Computed values

HSE06 run on hexagonal barium titanium oxide (space group P63/mmc, No. 194), Ni incorporated on the Ti sublattice (site 2 of 2), 1 in 6 finished: calculated gap between filled and empty levels = 1.967 eV
PBE+D4 run on delafossite copper indium oxide (space group R-3m, No. 166), under -2% of biaxial strain in the (0001) plane finished: calculated gap between filled and empty levels = 0.023 eV
AM05 run on diamond-cubic Ge (space group Fd-3m), neutral Ge vacancy, 32-atom cell finished: calculated gap between filled and empty levels = 0.000 eV
MS2 run on W2MoSi6 (space group C222, No. 21) finished: calculated gap between filled and empty levels = 0.000 eV
LDA run on Hf2ZrS2Se4 (space group P3m1), Sb substituting for Se (site 3 of 4), 1 in 16 finished: calculated gap between filled and empty levels = 0.000 eV
PBE run on In6As5Sb (space group Pm), neutral Sb interstitial, 24-atom cell finished: calculated gap between filled and empty levels = 0.000 eV
PBEsol run on Sc9Al6CN14 (space group C2/m, No. 12) (remark: doubtful: the moment doesn't fit the electron count, so bands are partly filled on this k-mesh) finished: calculated gap between filled and empty levels = 0.000 eV, calculated widest gap near the Fermi level = 0.349 eV
PBEsol run on CuAu-ordered silver indium diselenide, neutral F interstitial, 32-atom cell finished: calculated gap between filled and empty levels = 0.000 eV
PBEsol run on In3GaPAs3 (space group Pmm2) finished: calculated gap between filled and empty levels = 0.024 eV
WC run on LuSH (space group P4/nmm, No. 129) finished: calculated gap between filled and empty levels = 0.170 eV
GFN1-xTB (tight binding) run on ordered Ge0.875Si0.125 (space group Cmm2, No. 35) finished: calculated gap between filled and empty levels = 0.000 eV
r2SCAN run on Sn3SeTe2 (space group P-3m1, No. 164), neutral native Te interstitial, 24-atom cell finished: calculated gap between filled and empty levels = 0.000 eV
HSEsol run on zinc-blende Si0.5Ge0.5 (space group F-43m, No. 216), As incorporated on the Ge sublattice, 12.5% As (remark: doubtful: the moment doesn't fit the electron count, so bands are partly filled on this k-mesh) finished: calculated gap between filled and empty levels = 0.000 eV, net spin moment of the cell = 0.750 μB, largest spin moment on one atom = 0.065 μB
PBE run on ordered Ta0.25Nb0.75P (space group Pmm2, No. 25), neutral vacancy on the Ta sublattice, 32-atom cell (remark: doubtful: the moment doesn't fit the electron count, so bands are partly filled on this k-mesh) finished: calculated gap between filled and empty levels = 0.000 eV
PBE run on ordered Ge0.75Si0.25 (space group Cm, No. 8), neutral vacancy on the Ge sublattice (site 1 of 9), 36-atom cell finished: calculated gap between filled and empty levels = 0.000 eV
PBEsol run on B20 cobalt monosilicide (space group P213, No. 198), Mn incorporated on the Co sublattice, 1 in 16 (remark: doubtful: the moment doesn't fit the electron count, so bands are partly filled on this k-mesh) finished: calculated gap between filled and empty levels = 0.000 eV
PBE+D3(BJ) run on PtS2 (platinum(IV) sulfide) (space group P-3m1, No. 164), neutral native Pt interstitial, 27-atom cell (remark: doubtful) finished: calculated gap between filled and empty levels = 0.000 eV
LDA run on cinnabar (mercuric sulfide) (space group P3221, No. 154), Al incorporated on the Hg sublattice, 8.33% Al finished: calculated gap between filled and empty levels = 0.000 eV
LDA run on Ga5AlN6 (space group P3m1, No. 156), Si incorporated on the N sublattice (site 6 of 6), 16.7% Si finished: calculated gap between filled and empty levels = 0.000 eV
r2SCAN run on PbSnSSe (space group Pmm2, No. 25) finished: calculated gap between filled and empty levels = 0.000 eV
PBE run on Ga2AsSb (space group P3m1), neutral Sb-on-Ga antisite (next to 1 As and 3 Sb), 36-atom cell finished: calculated gap between filled and empty levels = 0.000 eV
rVV10 run on 2H graphite (carbon), O on a lattice site (site 1 of 2), under +3% of biaxial strain in the (0001) plane, 1 in 48 finished: calculated gap between filled and empty levels = 0.000 eV
GFN1-xTB (tight binding) run on 2H-WS2 (space group P63/mmc), neutral W interstitial, 24-atom cell finished: calculated gap between filled and empty levels = 0.000 eV
r2SCAN run on hexagonal indium(III) nitride, C incorporated on the N sublattice, 25% C (remark: doubtful: the moment doesn't fit the electron count, so bands are partly filled on this k-mesh) finished: calculated gap between filled and empty levels = 0.000 eV
vdW-DF2 run on In3GaTeSe3 (space group P3m1), Ge substituting for Ga (site 2 of 2), 25% Ge finished: calculated gap between filled and empty levels = 0.000 eV
HSE06 run on ordered In0.5Al0.5As (space group R3m, No. 160), Sn incorporated on the As sublattice (next to 1 Al and 3 In), 25% Sn finished: calculated gap between filled and empty levels = 0.000 eV
SCAN run on SrZrPd2Sb2 (space group R3m, No. 160), Au incorporated on the Pd sublattice (8-fold site), 12.5% Au finished: calculated gap between filled and empty levels = 0.000 eV
PBE run on SnSi5Ge6 (space group P3m1, No. 156), neutral O interstitial, 36-atom cell finished: calculated gap between filled and empty levels = 0.000 eV
HSE06 run on SnSi4C5 (space group R3m), neutral Sn vacancy, 40-atom cell (remark: doubtful: the moment doesn't fit the electron count, so bands are partly filled on this k-mesh) finished: calculated gap between filled and empty levels = 0.000 eV, net spin moment of the cell = 1.5 μB, largest spin moment on one atom = 0.384 μB
LDA run on ordered MoS1.75Te0.25 (space group Pm, No. 6), Re incorporated on the Mo sublattice (site 3 of 4), 25% Re finished: calculated gap between filled and empty levels = 0.000 eV
r2SCAN run on ZnSnN2 (space group R3m), O substituting for N (next to 3 Sn and 1 Zn), 1 in 14 finished: calculated gap between filled and empty levels = 0.000 eV
PBE run on In2GaAlSb4 (space group Pmm2, No. 25), neutral vacancy on the In sublattice, 32-atom cell (remark: doubtful: the moment doesn't fit the electron count, so bands are partly filled on this k-mesh) finished: calculated gap between filled and empty levels = 0.000 eV